First-principles data

Compound	System	Method	Remark	Al-O distance in the transition state (breaking bond) [Å]	Magnitude of the transition state's imaginary frequency (rigid slab) [cm-1]	Net Bader charge on the adsorbate in the transition state [e]	Zero-point correction to the forward barrier [eV]
the reaction Al(hfac)I2* → AlI2* + hfac* on Al/Cu-terminated η2-CuAl(001) (axes b < c < a)	hfac: hexafluoroacetylacetonate	rev-vdW-DF2	DFT didn't follow the whole path	3.98	8	-2.30	-0.02